{"formula": "SiO2 in a low-density amorphous state", "case": "reaction Si-O + NH3 → Si-NH2 + H-O of one molecule with one Si-O bond, for one 1.63 Å Si–O bond chosen for its low-energy transition state, attacked Si coordinated by 4 O, leaving O by 2 Si, Si–O–Si angle 125°", "xc": "r²SCAN+rVV10", "remark": "the glass is a bond-switching model", "zero-point correction to the energy of the molecule beside the bond before it reacts (relative to the free gas and the empty glass) [eV]": 0.15, "zero-point correction to the transition-state energy (relative to the free gas and the empty glass) [eV]": 0.03, "zero-point correction to the reaction energy (from the free gas and the empty glass) [eV]": 0.09}
{"formula": "hydrogenated amorphous silicon carbonitride (SiCN:H) with 21% H (modelled as Si46N32C26H28)", "case": "reaction Si-H + HBr → Si-Br + H2 of one molecule with one Si-H bond, at one 1.49 Å bond picked for a low product, with the attacked Si bonded to 1 H, 2 N and 1 C, and the leaving H to 1 Si", "xc": "r²SCAN+rVV10", "remark": "the glass is a bond-switching model; this glass's gap and easiest reactions may be those of defects", "zero-point correction to the energy of the molecule beside the bond before it reacts (relative to the free gas and the empty glass) [eV]": 0.05, "zero-point correction to the transition-state energy (relative to the free gas and the empty glass) [eV]": 0.02, "zero-point correction to the reaction energy (from the free gas and the empty glass, with the by-product removed to the gas) [eV]": -0.09}